DFT (PBEsol) predicts that HfSn2O6 (Cm) has a lowest zone-centre optic mode frequency (negative when imaginary) of 98.49 1/cm, a ⟨ε_∞⟩ of 4.361 and an isotropically averaged refractive index n(λ → ∞) of 2.088.
evGW@r2SCAN gives In3AlAs2Sb2 (Pmm2) (uniaxial strain ε = +3% along [010]) a calculated energy gap of 0.40 eV.